Computed values

Formula, Symmetry, System, Theory, Result
Zr₁₀NiSnSb₄, No. 5, "neutral vacant Zr site (15-fold site), supercell of 32 atoms", PBEsol, density of states N(E) averaged over approximately EF ± 0.4 eV 0.916 states/eV per atom
NbW₂MoCo₈, No. 115, "Ti atom occupying a W lattice site, 1 out of 4", r²SCAN, density of states N(E) averaged over approximately EF ± 0.4 eV 1.056 states/eV per atom; degree of spin polarisation around EF -20.81 %; net spin magnetic moment per cell 29.7 Bohr magnetons; largest local spin magnetic moment μ_spin 1.832 Bohr magnetons
Mg2In3MnS8, R-3m, "neutral Mg vacancy, 28-atom cell", HSE06, density of states N(E) averaged over approximately EF ± 0.4 eV 0.094 states/eV per atom; degree of spin polarisation around EF 47.57 %; net spin magnetic moment per cell 6 Bohr magnetons; largest local spin magnetic moment μ_spin 3.712 Bohr magnetons
Nb₃In, No. 123, "Sn atom occupying an In lattice site, 1 out of 8", optB88-vdW, density of states N(E) averaged over approximately EF ± 0.4 eV 0.699 states/eV per atom